As7 Mo3 (space group Im3̄m) by HSE06 -> computed bandgap 0.00 eV
Cs1 O4 Pa1 Rb1 (space group I4mm) by r2SCAN -> computed bandgap 0.00 eV
KMnCl₃·2H₂O (space group P1̄) by HSE06 -> computed bandgap 5.08 eV
Cu2PuO2(PO4)2 (space group C2/m) by HSE06 -> computed bandgap 3.14 eV
RbHgF4 (space group C2/c) by r2SCAN -> computed bandgap 0.95 eV
MoNi4Ru (space group Cmcm) by r2SCAN -> computed bandgap 0.00 eV
Au1 Ba2 Cu1 Sb2 (space group P6̄m2) by HSE06 -> computed bandgap 0.15 eV
Ga2 Mg1 Sc4 Zn1 (space group R3̄m) by r2SCAN -> computed bandgap 0.00 eV
Eu2 N3 Ta1 (space group Cmc2₁) by HSE06 -> computed bandgap 1.08 eV
Ca1 In1 Nb1 O5 (space group C2/c) by HSE06 -> computed bandgap 4.27 eV
As4 Sc2 Y1 Zr1 (space group P2/m) by r2SCAN -> computed bandgap 0.00 eV
Pt8 Zr1 (space group I4/mmm) by r2SCAN -> computed bandgap 0.00 eV